First-principles data

r2SCAN gives YMn2GaZr2N6 in Cm, monoclinic a largest atomic moment of 3.63 μB, a magnetisation of 0.00 T and a lead of parallel spins over the best other order of -209 meV per magnetic atom.
r2SCAN gives Mn3Zn in Pmmn, orthorhombic a largest atomic moment of 3.82 μB, a magnetisation of 0.79 T, a size of the spin polarisation at Fermi level of 13 % and a lead of parallel spins over the best other order of -178 meV per magnetic atom.
r2SCAN gives CaYMnZrO6 in Cc, monoclinic a largest atomic moment of 3.29 μB, a magnetisation of 0.39 T and a lead of parallel spins over the best other order of 3 meV per magnetic atom.
HSE06 gives Li2IrTeSe5 in P21/c, monoclinic a largest atomic moment of 0.18 μB and a magnetisation of 0.06 T.
r2SCAN+U gives LuMnBO5 in P21/c, monoclinic a largest atomic moment of 2.55 μB, a magnetisation of 0.00 T and a lead of parallel spins over the best other order of -5.2 meV per magnetic atom.
r2SCAN gives Ho3Mn3Fe8B4 in P6/mmm, hexagonal (remark: 4f moments left out) a largest atomic moment of 2.84 μB, a magnetisation of 1.24 T, a size of the spin polarisation at Fermi level of 35 % and a lead of parallel spins over the best other order of 50 meV per magnetic atom.
HSE06 predicts that NiMnAl2O6 in R3, rhombohedral (remark: the magnetic order is undecided) has a largest atomic moment of 2.65 μB and a magnetisation of 0.13 T.
r2SCAN+U predicts that MgCoPdO3 in P3m1 (remark: the magnetic order is undecided) has a largest atomic moment of 2.40 μB, a magnetisation of 0.00 T and a size of the spin polarisation at Fermi level of 0.00 %.